Simulation summary

r²SCAN+U gives AmCu2O7Sr2Tl (space group Pmm2, no. 25) an average Bader volume of Tl of 19.2 Å3, an average Bader volume of Sr of 16.5 Å3, an average Bader volume of Cu of 9.5 Å3, an average Bader volume of Am of 15.9 Å3 and an average Bader volume of O of 13.0 Å3.
r2SCAN meta-GGA predicts that CN2O2Ti5 (space group R-3m, no. 166) has an average Bader volume of Ti of 8.1 Å3, an average Bader volume of C of 12.0 Å3, an average Bader volume of O of 11.2 Å3 and an average Bader volume of N of 11.2 Å3.
r²SCAN+U predicts that NaV(AsO4)(CO3) (space group P21) has an average Bader volume of Na of 9.4 Å3, an average Bader volume of V of 7.1 Å3, an average Bader volume of C of 3.5 Å3, an average Bader volume of As of 7.7 Å3 and an average Bader volume of O of 16.4 Å3.
r²SCAN+rVV10 predicts that CrO3 (space group Pnma, no. 62) has an average Bader volume of Cr of 7.2 Å3 and an average Bader volume of O of 15.7 Å3.
r2SCAN meta-GGA predicts that CuMg14Zr (space group Amm2, no. 38) has an average Bader volume of Mg of 16.2 Å3, an average Bader volume of Zr of 61.3 Å3 and an average Bader volume of Cu of 46.9 Å3.
r²SCAN+rVV10 gives Bi2Y5Zn (space group Pnma, no. 62) an average Bader volume of Y of 20.5 Å3, an average Bader volume of Zn of 36.1 Å3 and an average Bader volume of Bi of 43.4 Å3.
r2SCAN meta-GGA predicts that BaCa2Cs3H9 (space group P-3m1, no. 164) has an average Bader volume of Cs of 39.1 Å3, an average Bader volume of Ba of 28.4 Å3, an average Bader volume of Ca of 14.7 Å3 and an average Bader volume of H of 16.8 Å3.
r2SCAN meta-GGA gives AgNbZn6 (space group P4/mmm, no. 123) an average Bader volume of Nb of 16.0 Å3, an average Bader volume of Ag of 17.5 Å3 and an average Bader volume of Zn of 14.3 Å3.
r²SCAN+rVV10 predicts that Ba2CrTe7Th (space group Pnma, no. 62) has an average Bader volume of Ba of 28.2 Å3, an average Bader volume of Cr of 12.0 Å3, an average Bader volume of Th of 22.9 Å3 and an average Bader volume of Te of 40.1 Å3.
r²SCAN+rVV10 predicts that GeI3Rb (space group P2_12_12_1, no. 19) has an average Bader volume of Rb of 29.0 Å3, an average Bader volume of Ge of 20.0 Å3 and an average Bader volume of I of 47.3 Å3.
r2SCAN meta-GGA gives La2SnGe (space group P21/m) an average Bader volume of La of 26.1 Å3, an average Bader volume of Sn of 35.4 Å3 and an average Bader volume of Ge of 31.2 Å3.
r²SCAN+rVV10 gives GaTe4Y5 (space group I4/m, no. 87) an average Bader volume of Y of 17.3 Å3, an average Bader volume of Ga of 37.0 Å3 and an average Bader volume of Te of 40.4 Å3.